## diamond cubic Si in Fd-3m, Ag on Si's site, charge -1, spin 1, about C3v symmetry, nucleus: Si with 3 Si at 2.32 to 2.35 Å and 1 Ag at 2.46 Å, 2.46 Å from the atom with the most spin, mean of 3 alike
PBEsol on HSE06 geometries results
remark: the ground state is unsure; the isotropic part lacks core polarization
²⁹Si Fermi contact term: -58.3 MHz
²⁹Si anisotropic HFCC A_aniso (A∥ = A_iso + 2A_aniso): -13.6 MHz